Simulation summary

We ran r2SCAN on Ti₄Co₂Al₅ (P2/m) and found that its mean distance from Co to its 9 nearest neighbours is 2.488 Å.